Q: What does PBE0-D3(BJ)//ωB97X-D3(BJ) give for the gas-phase electron-impact dissociative ionization Si(SiH3)Cl + e⁻ → Cl⁺ + Si(SiH3) + 2e⁻ (remark: not checked against measurements)?
A: The thermochemical onset at 0 K is 17.25 eV.

Task: estimate the optB88-vdW//rev-vdW-DF2 result for the dissociation of adsorbed CH3C(CH2)CCH into adsorbed CH2C(CH2)CCH and adsorbed H on the Ru/Si-terminated (110) surface of CsCl-type RuSi (remark: the same calculation in rev-vdW-DF2 missed its lab check).
Answer: activation barrier relative to the adsorbed reactant 1.34 eV and ETS relative to the gas-phase reactant -1.01 eV

Task: estimate the r2SCAN+rVV10 result for the band of the O-H stretch of hydrogen-bonded OH bonded to Si (the higher in wavenumber of 2 such; one mode per cell) at the reacting site after the step O-H* + SiH3(NiPr2) → O-SiH3* + HNiPr2 on amorphous SiO2 with 4.1 OH per nm² (1.5 nm² cell) (remark: not checked against measurements; one small patch, and a learned potential made the glass; the product may have lower forms).
Answer: infrared band strength per cell for out-of-plane polarisation 13 km/mol

Task: estimate the ωB97M-V with measured sublimation enthalpies result for the reaction Rh(CH2CHCHCH2)Cp(g) + 9/2 N2H4(g) → Rh(s) + 9 HCN(g) + 10 H2(g) (remark: this method missed its lab check).
Answer: reaction enthalpy ΔH at T = 298 K 6.07 eV

Task: estimate the transition-state theory on r2SCAN+rVV10 (no better than guessing on published processes) result for the initial uptake of bis(ethylcyclopentadienyl)ruthenium after the inhibitor butylphosphonic acid (100 Pa; a full layer wherever it stays) on bare Ru(0001) versus AlN(0001), with NH2 on three in four of the top Al atoms and NH3 on the rest (precursor at 10 Pa) (remark: this method missed its lab check on sticking probabilities; first steps on ideal surfaces, not a film's selectivity; this approach missed its lab check on selectivity; uptake on AlN may be too low; uptake on Ru(0001) may be too low).
Answer: log10 of the uptake rate ratio of Ru(0001) to AlN at 150 °C -48.4 and log10 of the uptake rate ratio of Ru(0001) to AlN at 250 °C -39.4

Q: What does PBEsol ΔSCF on r2SCAN+rVV10 geometries give for a C atom (bonded to 3 H and C; 2.1 Å above the adsorbate-free surface's top heavy atom) of intact adsorbed acetylacetone (enol) on Ru(0001), with a quarter layer of O in hcp hollows (2×2) (coverage 0.99 per nm²) (remark: its lab check passed, but had no case like this)?
A: The binding energy of the C 1s photoemission line (zero at the Fermi level, calibrated using one measured line) is 284.57 eV.

Q: What does HSE06 on r2SCAN geometries give for a Zn atom (bonded to 4 O; to 5 O without the defect; 2.16 Å from the defect) at an O vacancy (charge 0; the missing O was bonded to 1 In, 2 Ga and 1 Zn; nearest metals Ga at 1.5 Å, Ga at 1.7 Å, Zn at 2.2 Å, In at 2.4 Å and Ga at 3.5 Å) in amorphous-phase InGaZnO4 (remark: such values missed their lab check; a learned potential made the glass)?
A: The ⁶⁷Zn NMR quadrupolar coupling parameter C_Q is 32.9 MHz.

Q: What does HSE06 hybrid DFT give for an O vacancy in amorphous In-Ga-Zn oxide (In:Ga:Zn = 2:1:1) (mean over samples) (remark: a learned potential made the glass; not checked against measurements)?
A: The minimax barrier for long-range diffusion starting at the lowest-energy site, charge state +2 is 1.31 eV.

Q: What does r2SCAN on HSE06 geometries give for a B dopant on a Si site adjacent to a missing O atom in Si2N2O (Cmc21, no. 36) (charge 0, spin 1/2, about C1 symmetry, nucleus: O with 2 Si at 1.62 Å, 3.78 Å from the atom with the most spin) (remark: in a test radical the isotropic part was over 25% off the all-electron value)?
A: The ¹⁷O isotropic hyperfine coupling constant is -5.95 MHz and the ¹⁷O dipolar hyperfine coupling T (A∥ = a_iso + 2T) is -0.50 MHz.

Task: estimate the rev-vdW-DF2 result for O/NiSi2(111) (Si-terminated surface) (2.0 × 10¹⁴ O atoms/cm², lowest-energy position).
Answer: height of O relative to the top atomic plane of the clean surface 1.15 Å, closest oxygen–silicon contact distance 1.61 Å and AIM atomic charge q_O -1.31 e

Task: estimate the ωB97X-D3(BJ) result for gaseous CoOBr2⁺ (quintet, rearranged, cation of: dibromooxocobalt).
Answer: ZPE correction 0.107 eV

Task: estimate the DD-r2SCAN + one-dimensional multiphonon theory with HSE06 coupling result for a Sc dopant on a Ga site adjacent to a missing N atom in gallium nitride GaN (spin magnetic moments of 0 and 1 μB in charge states +3 and +2, respectively, metastable in charge state +3) (remark: the pair isn't bound at some charges; the repulsion is overstated; such values missed their lab check badly, and real capture can be far faster).
Answer: direct MPE hole capture cross section at 300 K (initial charge +2) 1e-19 cm²

Q: What does r2SCAN (VASP) give for Hf solute atom at an Si lattice site, coherent TB on (111), in Si (Fd-3m, no. 227) (charge state 0) (remark: not checked against measurements; a lower structure may be missing)?
A: The ΔE_seg (site adjacent to the fault plane, nearest position, negative = segregation favored) is -0.047 eV, the E_seg at the most stable site near the fault, negative for binding is -0.431 eV and the change in fault energy per 1% of sites, estimated for a dilute random solid solution is -9.7 mJ/m².

Task: estimate the r2SCAN ΔSCF on r2SCAN+rVV10 geometries result for a Si atom (bonded to 3 H and N) of intact adsorbed SiH3(NEt2) on amorphous Al2O3 bearing 7.2 OH groups per square nanometer (areal coverage of 0.90 per square nanometer) (remark: its lab check passed, but had no case like this; one small patch, and a learned potential made the glass; the surface is metastable, as it has a lower form).
Answer: EB(Si 2p3/2) (adsorbate-free surface E_vac = 0, calibrated to one experimental line) 106.76 eV

Task: estimate the optB88-vdW//rev-vdW-DF2 result for the reaction cyclo[C(CHCH)CCCHCHCH]* + O* → cyclo[C(CHC)CCCHCHCH]* + OH* on Mo(321) (remark: the same calculation in rev-vdW-DF2 missed its lab check).
Answer: activation barrier with respect to the separately adsorbed reactants 1.12 eV

Q: What does rev-vdW-DF2 give for HN(CH3)2(a) → N(CH3)2(a) + H(a) on the Al-terminated (100) face of RuAl?
A: The N–H distance in the transition state, breaking bond is 1.48 Å, the ν‡ (magnitude of the imaginary frequency, fixed slab) is 1258 cm^-1, the net adsorbate charge at the transition state from Bader analysis is -0.66 e and the ΔZPE‡ (forward) is -0.26 eV.